According to PBEsol, LaYSbC<sub>2</sub> (space group I4mm, No. 107) has an atomic volume of 21 Å³ per atom.
According to HSE06, Na<sub>2</sub>LiAg<sub>3</sub>C<sub>6</sub> (space group R32, No. 155) (uniaxial strain ∥ [11-20]: +1.5%) has a calculated minimum vertical band gap of 3.487 eV.
At the HSE06 level, MnGe<sub>4</sub> (space group Im-3m, No. 229) shows a calculated E<sub>g</sub> of 0.0 eV.
At the PET-OMAD-S (machine-learned potential) level, B5N3PAs (space group Imm2) (remark: without LO-TO splitting) shows a top zone-centre optical mode of 1007 cm⁻¹.
According to PBEsol, CaRhSi (space group P4/nmm, No. 129) has an elastic stiffness coefficient c<sub>33</sub> of 78.85 GPa, an elastic stiffness coefficient c<sub>44</sub> of 45.69 GPa, a VRH Poisson's ratio of 0.225, a longitudinal sound speed in the polycrystalline material of 5.436 km/s, a transverse wave speed c<sub>T</sub> in a polycrystalline solid of 3.237 km/s and a Θ<sub>D</sub> (elastic) of 398.9 K.
According to r²SCAN, ordered Mg<sub>0.25</sub>Hg<sub>0.75</sub>Te<sub>0.25</sub>Se<sub>0.75</sub> (space group Cm, No. 8) (remark: doubtful: the gap is so narrow that the bands may be inverted) has an electron effective mass of 0.04 mₑ.
At the r²SCAN level, ZnTiN2 (space group P3m1) shows a ΔE<sub>f</sub> of -1.1 eV per atom.
According to HSE06, Ni<sub>7</sub>Al (space group I4/mmm, No. 139) (-1.5% biaxial strain parallel to (100)) (remark: doubtful) has a strain energy of 2.877 meV/atom and a direction-averaged in-plane stress σ<sub>ip</sub> (positive for tension) of -3.924 GPa.
At the HSE06 level, BaCa2SeO6 (space group R-3) (-1% biaxial strain in the (0001) plane) shows a calculated minimum vertical band gap of 5.046 eV, a strain energy of 2.208 meV/atom and a direction-averaged in-plane stress σ<sub>ip</sub> (positive for tension) of -2.543 GPa.
According to GFN1-xTB (tight binding), Ga<sub>4</sub>NP<sub>2</sub>As (space group I-42m, No. 121) (+5.4% shear deformation between [110] and [001]) has a frequency of the lowest Γ-point optical mode (negative values denote imaginary frequencies) of 86.07 cm⁻¹.
At the r2SCAN+rVV10 level, Cd3Zn4O7 (space group R3m) shows a calculated E<sub>g</sub> of 0.2 eV.
At the Hartree-Fock level, MgHgZnSe3 (space group P3m1) (-2% biaxial strain in the (11-20) plane) (remark: without LO-TO splitting) shows a top zone-centre optical mode of 310 cm⁻¹.
According to SevenNet-l3i5 (machine-learned potential), MgBeGe2As4 (space group I-4) has a bulk modulus B<sub>0</sub> of 57 GPa.
According to PBEsol, TaNbInC (space group P-3m1) has an elastic stiffness coefficient c<sub>33</sub> of 299.1 GPa, an elastic stiffness coefficient c<sub>44</sub> of 116.5 GPa, a VRH Poisson's ratio of 0.249, a longitudinal sound speed in the polycrystalline material of 5.490 km/s, a transverse wave speed c<sub>T</sub> in a polycrystalline solid of 3.172 km/s and a Θ<sub>D</sub> (elastic) of 421.6 K.
At the DSH level, Sr<sub>4</sub>PbTe<sub>4</sub>Se (space group Cm, No. 8) shows a calculated E<sub>g</sub> of 2.6 eV.
At the r²SCAN level, In<sub>5</sub>AlP<sub>4</sub>Sb<sub>2</sub> (space group P3m1, No. 156) shows a ΔE<sub>f</sub> of -0.3 eV per atom.
According to PBEsol, Si<sub>5</sub>C (space group Imm2, No. 44) (under 4.5 GPa) has a mean density of states in a window of roughly ±0.2 eV centred on E<sub>F</sub> of 0.094 states/eV per atom, an isotropically averaged Drude plasma energy of 1.970 eV and a direction-averaged ρλ of 67.47 10⁻¹⁶ Ω m².
According to PBEsol, Na<sub>5</sub>InO<sub>4</sub> (space group C2/m, No. 12) has an electron effective mass of 0.33 mₑ.
According to PET-OMAD-S (machine-learned potential), Rb<sub>2</sub>SnZn<sub>2</sub>Te<sub>4</sub> (space group C2/m, No. 12) has a frequency of the lowest Γ-point optical mode (negative values denote imaginary frequencies) of 38.53 cm⁻¹.
According to evGW0@r2SCAN, AgCdAsS4 (space group I-4) (on the lattice of AgZnAsS4) has a calculated minimum vertical band gap of 2.910 eV.
At the PBEsol level, Cd<sub>7</sub>S<sub>4</sub>Se<sub>3</sub> (space group Imm2, No. 44) shows a ΔE<sub>f</sub> of -0.6 eV per atom.
According to PBEsol, BaSrCdAs<sub>2</sub> (space group Cmc2<sub>1</sub>, No. 36) has an atomic volume of 29 Å³ per atom.
At the r²SCAN level, NaAlI<sub>4</sub> (space group I-4, No. 82) shows a calculated E<sub>g</sub> of 4.4 eV.
At the HSE06 level, KRbLaYTe<sub>4</sub> (space group P2/m, No. 10) (under biaxial strain of +1.6% in the (001) plane, other dimensions fixed) shows a calculated minimum vertical band gap of 2.252 eV, a strain energy of 4.100 meV/atom and a direction-averaged in-plane stress σ<sub>ip</sub> (positive for tension) of 1.030 GPa.